Calculated properties

Formula & Space group & Case & Method & Remark & Result \\
\hline
CdZnNb$_2$S$_7$ & C2, No. 5 & under biaxial strain of -1.5% in the (001) plane & optB88-vdW & - & hole effective mass (harmonic mean over directions) 0.495 m_e \\
GeSi$_2$N$_4$ & P2$_1$/m, No. 11 & +2.4% [001] uniaxial strain & GFN1-xTB (tight binding) & - & hole effective mass (harmonic mean over directions) 2.269 m_e; strain energy 4.457 meV atom⁻¹; uniaxial normal stress (compression negative) 5.088 GPa \\
HfZrGe$_2$O$_8$ & P2, No. 3 & applied [010]–[001] shear of +3.38% & mBJ & - & hole effective mass (harmonic mean over directions) 2.019 m_e \\
HfSnS4 & Cm & - & PBEsol & doubtful & hole effective mass (harmonic mean over directions) 1.378 m_e \\
cubic perovskite LaAlO$_3$ & - & -1% [110] uniaxial strain & PBE+D4 & doubtful & hole effective mass (harmonic mean over directions) 0.861 m_e \\
Li$_8$GeO$_6$ & R-3, No. 148 & keeping the Li$_8$SnO$_6$ lattice & PBEsol & doubtful & hole effective mass (harmonic mean over directions) 2.857 m_e \\
Sb4Se3Te3 & - & sheet & r²SCAN & doubtful & hole effective mass (harmonic mean over directions) 0.763 m_e \\
PbGe$_4$Se$_3$Te$_2$ & R3m, No. 160 & +2.4% biaxial (0001) strain at constant perpendicular cell length & PBEsol & - & hole effective mass (harmonic mean over directions) 0.161 m_e; strain energy 10.18 meV atom⁻¹; mean in-plane stress σ$_∥$ (positive = tensile) 2.708 GPa \\
LiNbO2 & P63/mmc & - & LDA & - & hole effective mass (harmonic mean over directions) 0.638 m_e \\
PbSi$_4$C$_5$ & I-4m2, No. 119 & - & PBEsol & doubtful & hole effective mass (harmonic mean over directions) 0.555 m_e \\
La2ScGaO6 & P4/mmm & - & PBE & - & hole effective mass (harmonic mean over directions) 0.803 m_e \\
Ca2BiTaO6 & I4/m & on the lattice of Pb2BiTaO6 & LDA & - & hole effective mass (harmonic mean over directions) 0.498 m_e \\
SnGeO$_4$ & Pnc2, No. 30 & +3% biaxial (001) strain at constant perpendicular cell length & rev-vdW-DF2 & - & hole effective mass (harmonic mean over directions) 1.991 m_e \\
Mg$_2$SiO$_4$ & Fd-3m, No. 227 & - & mBJ & doubtful & hole effective mass (harmonic mean over directions) 3.166 m_e \\
Mo$_4$S$_3$Te$_5$ & Cm, No. 8 & - & LDA & - & hole effective mass (harmonic mean over directions) 2.064 m_e \\
tetragonal PbTiO3 & P4mm & +1.5% biaxial strain in the (001) plane, other dimensions held & PBE & doubtful: it relaxed to a cell whose proportions differ from the given one's by over 8% & hole effective mass (harmonic mean over directions) 0.642 m_e; strain energy 4.282 meV atom⁻¹; mean in-plane stress σ$_∥$ (positive = tensile) 3.505 GPa \\